Calculated properties

Si:Ga ([Ga] = 10^20.22 cm⁻³) grown at 600 °C / VASP (PBEsol with hybrid band edges) / log₁₀ of the free-hole density nh in cm⁻³ 20.17 / acceptor depth 0.0431 eV / chemical-potential supersaturation 0.601 eV
ScF3 (Pm-3m) / r2SCAN meta-GGA / theoretical density 2.59 g/cm3 / E_compound − E_competing phases -4220 meV atom⁻¹ / atomization energy per atom 5.92 eV/atom; vs lab value: density 2.53 g/cm³ (293 K), cohesive energy 5.86 eV per atom (heats of formation)
CaIn2O2Cl4 (C2/m) / vdW-DF-cx / total magnetic moment per atom 0.00 μB per atom
ThCl2F2 (R-3m) / r2SCAN+rVV10 / heat of formation -3.39 eV/atom
VMo4B2As (I4/mcm) / r2SCAN+rVV10 / theoretical density 8.89 g/cm3 / E_compound − E_competing phases 13 meV atom⁻¹ / atomization energy per atom 6.05 eV/atom / D(EF) 0.51 per eV per atom
B(C(F)F)Cl2, 100 °C / our DFT code (PBE-D3) / transition-structure energy on the oxide substrate 0.00 eV / ΔEr on the oxide surface -0.59 eV / log10 of the selectivity ratio in favor of oxide -3.96
crystal of MoTe2 grown at anion share 1 and a temperature of 800 °C, with niobium doping of 10^20.52 per cm³ / VASP (PBEsol with hybrid band edges) / log₁₀ of the free-hole density nh in cm⁻³ 20.52 / acceptor depth 0.110 eV / chemical-potential supersaturation 0.0733 eV
Li8HgCd3Cl16 (P2/m) / G0W0 from r2SCAN / calculated fundamental band gap from G₀W₀ 5.43 eV